At the DFT-r2SCAN level, Sr$_{2}$YPd$_{4}$Ga$_{3}$ (space group P$\bar{4}$m2) shows a mean net atomic charge of Sr from Bader analysis of 1.39 e, a mean net atomic charge of Y from Bader analysis of 1.58 e, a mean net atomic charge of Pd from Bader analysis of -1.06 e and a mean net atomic charge of Ga from Bader analysis of -0.05 e.

According to DFT-r2SCAN, ZrFe$_{4}$In (space group F$\bar{4}$3m) has a mean net atomic charge of Zr from Bader analysis of 1.40 e, a mean net atomic charge of Fe from Bader analysis of -0.34 e and a mean net atomic charge of In from Bader analysis of -0.02 e.

According to DFT-r2SCAN, NiRh4Pt3 (space group I4/mmm) has a mean net atomic charge of Ni from Bader analysis of 0.39 e, a mean net atomic charge of Rh from Bader analysis of 0.10 e and a mean net atomic charge of Pt from Bader analysis of -0.27 e.

At the DFT-r2SCAN level, SrYNi10 (space group Pmmm) shows a mean net atomic charge of Sr from Bader analysis of 1.29 e, a mean net atomic charge of Y from Bader analysis of 1.74 e and a mean net atomic charge of Ni from Bader analysis of -0.30 e.

According to DFT-r2SCAN, BaMgAgAs$_{2}$ (space group I$\bar{4}$m2) has a mean net atomic charge of Ba from Bader analysis of 1.36 e, a mean net atomic charge of Mg from Bader analysis of 1.60 e, a mean net atomic charge of Ag from Bader analysis of -0.24 e and a mean net atomic charge of As from Bader analysis of -1.36 e.

At the DFT-r2SCAN level, Ti$_{2}$PdAl$_{3}$ (space group P6$_{3}$/mmc) shows a mean net atomic charge of Ti from Bader analysis of 1.10 e, a mean net atomic charge of Pd from Bader analysis of -3.33 e and a mean net atomic charge of Al from Bader analysis of 0.38 e.

At the DFT-r2SCAN level, Ta$_{3}$Fe (space group P4/mmm) shows a mean net atomic charge of Ta from Bader analysis of 0.26 e and a mean net atomic charge of Fe from Bader analysis of -0.77 e.

At the DFT-r2SCAN level, Sc$_{3}$RhIn$_{3}$Sn$_{2}$ (space group P$\bar{6}$2m) shows a mean net atomic charge of Sc from Bader analysis of 1.49 e, a mean net atomic charge of Rh from Bader analysis of -1.47 e, a mean net atomic charge of In from Bader analysis of -0.05 e and a mean net atomic charge of Sn from Bader analysis of -1.43 e.